First-principles data

a mean-field microkinetic model on r2SCAN+rVV10//rev-vdW-DF2 (worse than guessing on published processes) gives thermal ALD of Rh on Rh(111) from [RhCl(CO)2]2, then CH3CH(CH3)OH (doses: 10 Pa for 2 s then 100 Pa for 10 s, with 5 s purges) (remark: this model missed its lab check; the model has no sink for the precursor's carbon, so any that stays limits growth; the slab's lower magnetic state isn't used; unlimited, CVD-like growth from an endless supply of gas) a net Rh loading per cycle at T = 400 °C of 17 atoms/nm².